Computed values

crystal & system & theory & remark & band position (harmonic approximation) [cm^-1] \\
\hline
α-cristobalite SiO$_{2}$(101) with a single-silanol density of 4.9 nm⁻² & band of the antisymmetric Si-C stretch of CH3 bonded to Si (mixed with the rock of CH3 bonded to Si; one mode per cell) at the reacting site after the step O-H* + SiMe3(NMe2) → O-SiMe3* + HNMe2, 1.6 nm² cell & rev-vdW-DF2 & such values missed their lab check in r2SCAN+rVV10; the product may have lower forms; less sure, as it couples to atoms that were held & 676 \\